First-principles data

CuAgSe$_{3}$ [C2]
functional: MS0
remark: doubtful: it includes the strain energy of another functional's geometry
formation energy: 0.05 eV per atom

HfZr$_{2}$SSe$_{5}$ [P3m1]
functional: r2SCAN+D3(BJ)
formation energy: -1.62 eV per atom

C10H8Br2F2Sb2Pt [P-1]
functional: PET-MAD-S 1.6 (machine-learned potential)
remark: doubtful: it includes the strain energy of another functional's geometry
formation energy: -0.06 eV per atom

PbPt$_{2}$S$_{3}$Se$_{3}$ [Cm]
functional: SOGGA
remark: doubtful: it includes the strain energy of another functional's geometry
formation energy: -0.29 eV per atom

Ba$_{2}$Ti$_{2}$SnO$_{8}$ [C2/m]
functional: DFT-PBEsol
formation energy: -2.79 eV per atom

TiNb$_{3}$C$_{2}$P$_{2}$ [P3m1]
functional: DFT-PBEsol
formation energy: -0.98 eV per atom

CaMgCo$_{2}$Si$_{2}$ [P$\bar{3}$m1]
functional: DFT (r2SCAN)
formation energy: -0.38 eV per atom

GaScAl2N4 [I-4m2]
functional: optB86b-vdW
remark: doubtful: it includes the strain energy of another functional's geometry
formation energy: -1.22 eV per atom

NiAu$_{8}$ [I4/mmm]
functional: DFT (r2SCAN)
formation energy: 0.04 eV per atom

Ni$_{2}$Ge$_{3}$ [C2/c]
functional: mBEEF
remark: doubtful: it includes the strain energy of another functional's geometry
formation energy: -0.18 eV per atom

SrPtGa$_{2}$Si [I4mm]
functional: SCAN
remark: doubtful: it includes the strain energy of another functional's geometry
formation energy: -0.78 eV per atom

InB$_{4}$P$_{3}$As$_{2}$ [R3m]
functional: hybrid DFT (HSE06)
remark: doubtful: it includes the strain energy of another functional's geometry
formation energy: -0.07 eV per atom

ZrPd$_{5}$In [P4/mmm]
functional: MACE-MPA-0 (machine-learned potential)
formation energy: -0.60 eV per atom

InAlPSb [P21/m]
functional: DFT (LDA)
remark: doubtful: it includes the strain energy of another functional's geometry
formation energy: -0.12 eV per atom

ZnCd$_{3}$STe$_{3}$ [P3m1]
functional: DFT (r2SCAN)
formation energy: -0.53 eV per atom

V$_{5}$B$_{6}$ [Cmmm]
functional: DFT (r2SCAN)
formation energy: -0.89 eV per atom

Mg$_{2}$Co$_{5}$O$_{7}$ [Imm2]
functional: DFT-PBEsol
formation energy: -1.23 eV per atom

AsGaCl6 [R-3]
functional: hybrid DFT (HSE06)
formation energy: -0.75 eV per atom

Ge$_{2}$In$_{2}$S$_{5}$ [P$\bar{3}$m1]
functional: OFR2
remark: doubtful: it includes the strain energy of another functional's geometry
formation energy: -0.48 eV per atom

Cd$_{4}$GeSTe$_{4}$ [I4mm]
functional: DFT-PBEsol
formation energy: -0.26 eV per atom

SnZr2Te3Se3 [P3m1]
functional: r2SCAN+D3(BJ)
remark: doubtful: it includes the strain energy of another functional's geometry
formation energy: -0.96 eV per atom

Nb2ReSe4Te2 [P3m1]
functional: r2SCAN+rVV10
formation energy: -0.60 eV per atom

ZnSnSe$_{3}$ [R$\bar{3}$]
functional: MACE-MPA-0 (machine-learned potential)
formation energy: -0.40 eV per atom

Lu$_{2}$NBi [P4/nmm]
functional: SOGGA11
formation energy: -1.32 eV per atom

RhIn$_{3}$ [Cmcm]
functional: DFT (r2SCAN)
formation energy: -0.34 eV per atom

Au$_{2}$SiTe$_{3}$ [Cm]
functional: optB88-vdW
remark: doubtful: it includes the strain energy of another functional's geometry
formation energy: 0.12 eV per atom

CdCr$_{2}$TiO$_{6}$ [R3]
functional: DFT (r2SCAN)
formation energy: -2.44 eV per atom

Lu$_{5}$BiTe$_{4}$ [Immm]
functional: optB88-vdW
remark: doubtful: it includes the strain energy of another functional's geometry
formation energy: -1.02 eV per atom

Sr$_{2}$RhCdN [P4/mmm]
functional: MS0
formation energy: -0.44 eV per atom

Hf$_{3}$S$_{2}$Te$_{4}$ [P3m1]
functional: HSE06+D3(BJ)
remark: doubtful: it includes the strain energy of another functional's geometry
formation energy: -1.24 eV per atom

FeNi$_{3}$Ag [Cmcm]
functional: DFT (r2SCAN)
remark: doubtful: it includes the strain energy of another functional's geometry
formation energy: 0.16 eV per atom

Hf$_{2}$Cr$_{3}$Si [P6$_{3}$/mmc]
functional: rev-vdW-DF2
remark: doubtful: it includes the strain energy of another functional's geometry
formation energy: -0.34 eV per atom